Simulation summary

Calculations on a surface Ru atom (bonded to H and 9 Ru; level with the adsorbate-free surface's top heavy atom; one of 2 alike) beside reacted SiHCl3 (split into Cl2Si (on Ru), H (on Ru) and Cl (on Ru)) on Ru(0001) (clean surface) (at a coverage of 0.99/nm²) with r²SCAN on r²SCAN+rVV10 geometries (remark: other products may be lower) yield a Q<sub>Bader</sub> of Ru (ground state) of 0.03 e and a Bader charge of Ru with the core hole (hole charge included) of -0.25 e.
Calculations on a surface Ru atom (bonded to 6 Al and 4 Ru, and to N and Hf of the adsorbate; 0.2 Å above the adsorbate-free surface's top heavy atom) beside intact adsorbed HfCp(NMe2)3 on clean (110) surface of RuAl (at a coverage of 1.00/nm²) with r²SCAN on r²SCAN+rVV10 geometries (remark: partly dissociated, with a bond stretched by over 18%; at best metastable, as a reacted form is lower) yield a Q<sub>Bader</sub> of Ru (ground state) of -1.60 e and a Bader charge of Ru with the core hole (hole charge included) of -1.46 e.